Simulation summary

* Cu2Ga2Se2TeS in P1: r2SCAN meta-GGA ρ_calc 5.446 g/cm³, average nearest-neighbor distance 2.368 angstrom, unit-cell parameter a 5.629 angstrom, unit cell dimension b 5.661 angstrom, c-axis length 6.835 angstrom, average distance from the Ga site to its 4 nearest neighbors 2.454 angstrom
* NiGaSi2O6 in R3: CHGNet 0.3.0 (machine-learned potential) (remark: without LO-TO splitting) maximum zone-center phonon frequency (no LO-TO splitting) 788 1/cm
* MgMn2Rh3 in P4/mmm: PET-OMat-S (machine-learned potential) lowest Γ-point phonon frequency excluding acoustic modes (imaginary reported as negative) 103.3 1/cm
* Pu4BiP3 in Pm-3m: PET-OMat-S (machine-learned potential) polycrystalline longitudinal sound velocity 3.460 km s⁻¹, polycrystalline transverse sound velocity 1.998 km s⁻¹, elastic Debye temperature θD 224.5 K
* CrMo7 in P4/mmm: rVV10 DOS near EF (about ±0.2 eV) 0.632 states/eV per atom
* Ir3CuAl3 in R3m: DFT (PBEsol) cell volume per atom 14.0 Å3/atom
* ZrNi2As2 in I4/mmm: HSE06 hybrid DFT DOS near EF (about ±0.2 eV) 0.345 states/eV per atom
* AlAsSiS in P3m1, under biaxial strain of +1% in the (0001) plane: HSE06+D3 calculated VBM–CBM gap 1.90 eV
* La2LuSn2 in Immm, on the lattice of La2ScSn2: SevenNet-l3i5 (machine-learned potential) modulus of rigidity (Hill average) 22.45 GPa, Hill-averaged Young's modulus 59.37 GPa, Poisson's ratio from the Hill-averaged bulk and shear moduli 0.322, polycrystalline longitudinal sound velocity 3.416 km s⁻¹, polycrystalline transverse sound velocity 1.749 km s⁻¹, elastic Debye temperature θD 185.2 K
* Co7Al in Fm-3m, +1.6% biaxial strain in the (001) plane: v2-sregTM DOS near EF (about ±0.2 eV) 0.698 states/eV per atom, spin polarization P close to the Fermi level -43.68 %, highest spin magnetic moment among all atomic sites 1.679 μB
* CuC2N3 in Cmcm, -2% [001] uniaxial strain: HSE06+D3 calculated VBM–CBM gap 3.97 eV
* MoGeO2 in P3m1: rev-vdW-DF2 enthalpy of formation -1.36 eV atom⁻¹
* Sr2HfZrSb4 in P2/m: SCAN+rVV10 DOS near EF (about ±0.2 eV) 0.186 states/eV per atom
* Sr2PbSb2 in Cmc21: DFT (PBEsol) ρ_calc 6.070 g/cm³, average nearest-neighbor distance 3.131 angstrom, unit-cell parameter a 4.686 angstrom, unit cell dimension b 20.66 angstrom, c-axis length 7.075 angstrom, average distance from the Pb site to its 4 nearest neighbors 3.110 angstrom
* Ba2Pt2Pd2As3 in I-4m2: OFR2 DOS near EF (about ±0.2 eV) 0.437 states/eV per atom
* CaAg2S2 in P-3m1, at 5 GPa: evGW@r²SCAN E_onset (α = 10 μm⁻¹) 3.813 eV, spectral reflectance at 589 nm 20.48 %, RI at 589 nm 2.653, optical constant k at λ = 589 nm 0.003, RI at 193 nm 2.600, optical constant k at λ = 193 nm 1.615